Computed values

| compound | case | method | remark | excess stress per face along the cell's 5.04 Å edge (positive if tensile) [N/m] | excess stress per face perpendicular to the cell's 5.04 Å edge (positive if tensile) [N/m] | magnitude of the shear excess stress per face along the cell's 5.04 Å edge [N/m] |
|---|---|---|---|---|---|---|
| unsupported (110) nanosheet comprising 6 cationic layers of t-HfO2 (P42/nmc) | indexed on a 3.6 × 3.6 × 5.2 Å cell, with 2 NH3 taken up on each face per 26 Å² cell | r²SCAN+rVV10 | not checked against measurements; the film left that phase as it relaxed, and what it became depends on the search; the phase may yet survive in DFT | -5.52 | -0.68 | 0.78 |